Computed values

compound, case, method, remark, result
pristine Co(0001), "ordered monolayer of the phosphonic acid C10H6F17O3P (R-PO(OH)2 → RPO3* + H2, R = 1H,1H,2H,2H-perfluorodecyl), Γ = 2.72 molecules nm⁻², 1/cell", rev-vdW-DF2, not checked against measurements, reaction energy per molecule relative to the uncoated surface and gas-phase molecules (negative = favorable) -1.91 eV; grafting energy per unit area from the vapour onto the ungrafted surface (negative = favourable) -5.2 eV/nm²; bare-surface work function Φ_0 5.23 eV
grain boundary diffusion of Co along the Σ5 (310)[001] symmetric tilt grain boundary in fcc Ir, -, PBEsol, the same calculation in r2SCAN missed its lab check, excess energy of Co on a substitutional site over the most favorable Co configuration there 0.00 eV; ΔE of the Co interstitial or interstitialcy vs. the most stable Co configuration there 0.63 eV